Calculated properties

r2SCAN gives Ca$_{23}$PbW$_7$PoO$_{48}$ [P-1, #2] a Debye-averaged speed of sound of 3.90 km s⁻¹, a highest acoustic velocity v$_{max}$ over all propagation directions of 6.72 km s⁻¹, a speed of the slowest acoustic mode in its slowest direction of 3.19 km s⁻¹, a longitudinal acoustic impedance of the polycrystalline aggregate of 34.3 MRayl and a κ$_{min}$ (Cahill, 300 K) of 1.13 W/(m·K).
r2SCAN+rVV10 gives Pt$_3$Rh$_6$Se$_{16}$ [P2/m, #10] (remark: metallic, and in good metals electrons carry most of the heat) a Debye-averaged speed of sound of 2.24 km s⁻¹, a highest acoustic velocity v$_{max}$ over all propagation directions of 4.50 km s⁻¹, a speed of the slowest acoustic mode in its slowest direction of 1.64 km s⁻¹, a longitudinal acoustic impedance of the polycrystalline aggregate of 31.1 MRayl and a κ$_{min}$ (Cahill, 300 K) of 0.57 W/(m·K).
r2SCAN+rVV10 gives KBi$_2$ [P2$_1$/m, #11] (remark: metallic, and in good metals electrons carry most of the heat) a Debye-averaged speed of sound of 1.09 km s⁻¹, a highest acoustic velocity v$_{max}$ over all propagation directions of 2.34 km s⁻¹, a speed of the slowest acoustic mode in its slowest direction of 0.53 km s⁻¹, a longitudinal acoustic impedance of the polycrystalline aggregate of 14.1 MRayl and a κ$_{min}$ (Cahill, 300 K) of 0.20 W/(m·K).
r2SCAN predicts that Sc$_5$Hf$_6$N$_{12}$ [C2/m, #12] (remark: metallic, and in good metals electrons carry most of the heat) has a Debye-averaged speed of sound of 4.83 km s⁻¹, a highest acoustic velocity v$_{max}$ over all propagation directions of 7.51 km s⁻¹, a speed of the slowest acoustic mode in its slowest direction of 4.20 km s⁻¹, a longitudinal acoustic impedance of the polycrystalline aggregate of 64.3 MRayl and a κ$_{min}$ (Cahill, 300 K) of 1.35 W/(m·K).
r2SCAN+rVV10 gives cesium uranate [I4/mmm, #139] a Debye-averaged speed of sound of 2.05 km s⁻¹, a highest acoustic velocity v$_{max}$ over all propagation directions of 4.74 km s⁻¹, a speed of the slowest acoustic mode in its slowest direction of 1.30 km s⁻¹, a longitudinal acoustic impedance of the polycrystalline aggregate of 24.5 MRayl and a κ$_{min}$ (Cahill, 300 K) of 0.54 W/(m·K).
r2SCAN gives Ag16In16PSe15S15At [P1] a Debye-averaged speed of sound of 1.80 km s⁻¹, a highest acoustic velocity v$_{max}$ over all propagation directions of 3.86 km s⁻¹, a speed of the slowest acoustic mode in its slowest direction of 1.20 km s⁻¹, a longitudinal acoustic impedance of the polycrystalline aggregate of 19.4 MRayl and a κ$_{min}$ (Cahill, 300 K) of 0.41 W/(m·K).